Simulation summary

Compound  Space group  System  Functional  Remark  Highest-frequency Γ mode without LO–TO splitting [cm^-1]
Ca2Au2AsP  P3m1  -  SG4  without LO-TO splitting  226
Al2MgTe4  I-4  -  DFT (PBEsol)  without LO-TO splitting  328
AgCu3Cl4  I-42m  +0.8% (001) biaxial strain  DFT (PBEsol)  without LO-TO splitting  252
Ga3InP4  Pm  -  PBE0  without LO-TO splitting  389
PbSnHg2As4  I-42m  keeping the Hg2SnGeAs4 lattice  DFT (r2SCAN)  without LO-TO splitting  244
CaAuGe  P-6m2  -  DFT (r2SCAN)  without LO-TO splitting  195
CuAl2-type NiTa2  -  +1.5% (001) biaxial strain  DFT (PBEsol)  without LO-TO splitting  356
Co2YP2  I4/mmm  (100) plane strained biaxially by -2.4%, remaining dimensions unchanged  DFT (r2SCAN)  without LO-TO splitting  438
BiYMg2O6  R3  -  PET-OMat-S (machine-learned potential)  without LO-TO splitting  589
MnIrCaSi2  I-4m2  -  PET-OMat-S (machine-learned potential)  without LO-TO splitting  362
LuScZnIn  I4/mmm  +3% biaxial strain in the (110) plane, other dimensions held  PET-MAD-S 1.6 (machine-learned potential)  without LO-TO splitting  170
TiRu2  Fd-3m  on the lattice of TiCo2  WC  without LO-TO splitting  555